At the revPBE level, B2 CdAu (space group Pm-3m) shows a DOS within ~0.2 eV of E_F of 0.248 states/eV per atom and a Fermi velocity averaged over the Fermi surface of 15.38 10⁵ m/s.
At the PET-OMAD-S (machine-learned potential) level, ScLaP (space group I4/mmm) shows a K_0 of 74 GPa.
According to HSE, Bi2FeAlO6 (space group R3) (+6.75% shear strain between [1-100] and [0001]) has a net magnetization of 0.50 Bohr magnetons per atom.
According to WC, WC (space group P63mc) (on the lattice of WN) has a DOS within ~0.2 eV of E_F of 0.261 states/eV per atom and a Fermi velocity averaged over the Fermi surface of 3.799 10⁵ m/s.
At the PBE+D3(BJ) level, Ti2S3Se (space group P-3m1) shows a ρ of 4.031 g cm⁻³, a mean NN distance of 2.429 Å, a lattice parameter a of 3.387 Å, a cell length c of 22.47 Å and a mean Ti-site bond distance (CN = 6) of 2.442 Å.
At the r²SCAN level, WHfN2 (space group P-6) (+0.75% biaxial strain in the (0001) plane) shows a calculated band gap of 0.00 eV.
At the LDA level, Cu3LiO2 (space group Pn-3m) (remark: doubtful: it includes the strain energy of another functional's geometry) shows a heat of formation of -0.58 eV atom⁻¹.
According to GGA-PBEsol, VRu2NbO8 (space group Pm) has a ρ of 6.214 g cm⁻³, a mean NN distance of 1.916 Å, a lattice parameter a of 4.572 Å, a unit-cell parameter b of 3.038 Å, a cell length c of 9.118 Å and a β angle of the conventional unit cell of 90.52 deg.
At the LDA level, alpha-GeSe (remark: doubtful: it relaxed to a cell whose proportions differ from the given one's by over 8%) shows a calculated band gap of 0.20 eV. When it is measured, the band gap is 1.16 eV (orthorhombic).
At the GGA-PBEsol level, Ti2SiGeN4O2 (space group P1) (+1% biaxial strain in the (001) plane) (remark: doubtful) shows an electron effective mass of 2.76 m₀.
According to LDA, TiZrBa2O6 (space group Amm2) has an electron effective mass of 0.63 m₀.
According to GGA-PBEsol, Nb2Ti3N5 (space group I4/mmm) (on the lattice of Hf2Ti3N5) has a calculated band gap of 0.00 eV.
At the GLLB-SC level, PtNa2H4 (space group I4/mmm) (+3% biaxial strain in the (100) plane, other dimensions held) shows a calculated band gap of 5.30 eV.
At the r²SCAN level, BSb (space group F-43m) shows a Hill-averaged Poisson ratio of 0.164, an empirical-model Hv of 13.73 GPa, a polycrystalline longitudinal sound velocity of 6.109 km s⁻¹, an isotropic aggregate V_S of 3.874 km s⁻¹ and a Debye temperature derived from elastic moduli of 482.6 K.
According to rev-vdW-DF2, Mo3NbTe8 (space group P-6m2) has a ρ of 7.564 g cm⁻³, a mean NN distance of 2.750 Å, a lattice parameter a of 3.567 Å and a mean Nb-site bond distance (CN = 6) of 2.789 Å.
According to GGA-PBEsol, γ-SnF2 (space group P41212) (-1% biaxial strain in the (001) plane) has a static dielectric constant κ of 17.4.